Calculated properties

amorphous InGaZnO4 (cooled at 270 K/ps), hydroxyl's O at interstitial H (charge +1)
functional: LAK with a full core hole on r²SCAN geometries
remark: such values missed their lab check; a learned potential made the glass; some sites include a lasting rearrangement of the glass
3-site average of the K-shell photoabsorption threshold E_th of O in a coordination environment of 1 In, 1 Ga and 1 Zn (0.25 Mb crossing, 1 eV smearing, calibrated to the experimental ZnO peak position): 533.81 eV
centre of gravity of the oxygen K-edge absorption spectrum over 528–548 eV, with 1 eV broadening and calibration to the measured peak of ZnO, averaged across 16 sites: 539.43 eV
center of gravity of the O K-edge absorption spectrum between 528 and 548 eV (broadened by 1 eV, calibrated against the measured peak of ZnO, lowest of 16 sites): 539.05 eV
highest of 16 site-resolved oxygen K-edge absorption centroids (taken from 528 to 548 eV, spectra broadened by 1 eV and calibrated to the experimental ZnO peak): 540.02 eV
1σ(E_centroid) for O K-edge XAS over 16 sites: 0.28 eV
O K-edge XANES centroid over 528–548 eV, mean of the 3 sites coordinated to 2 In and 1 Zn, with 1 eV broadening and energies calibrated to the measured ZnO peak: 539.29 eV